Calculated properties

Calculations on HfTi3Si4 (Pmmm) with DFT (PBE) yield a theoretical band gap of 0.00 eV.
Calculations on BiInSnTe4 (R3m, no. 160) with DFT (r2SCAN) (remark: doubtful: so small a gap may close between the k-points) yield a theoretical band gap of 0.09 eV.
With HSE06@PBE, we obtain for a sheet of PtP2SnSe6 (C2) (2 layers) a theoretical band gap of 1.34 eV.
With DFT-LDA, we obtain for Al4NSb3 (P-43m, no. 215) a theoretical band gap of 0.00 eV.
With PBE0@PBE, we obtain for AgPS3 (C2/m, no. 12) a theoretical band gap of 3.22 eV.
With DFT (PBE), we obtain for MoO4Ta (P-421m, no. 113) a theoretical band gap of 0.00 eV.
With DFT-LDA, we obtain for a NTiZr(010) slab (Cmmm, no. 65) (15.4 Å thick film) a theoretical band gap of 0.00 eV.
With DFT (PBE), we obtain for a GeLi2Zn(110) slab (F-43m, no. 216) (8.6 Å thick film) a theoretical band gap of 0.00 eV.
With PBE0, we obtain for Ge2O6Ti (C2, no. 5) a theoretical band gap of 6.75 eV.
Calculations on a sheet of Mg2BrCl3 (C2/m) (1 layer) with hybrid DFT (HSE06) yield a theoretical band gap of 6.92 eV.
Calculations on Co3FeNi2P4 (Pm) with DFT (PBE) yield a theoretical band gap of 0.00 eV.
With DFT-LDA, we obtain for a cotunnite-type F2Pb(010) slab (7.7 Å thick film) a theoretical band gap of 4.33 eV. In experiments on bulk F2Pb (phase not stated), the band gap is 5.8 eV (300 K).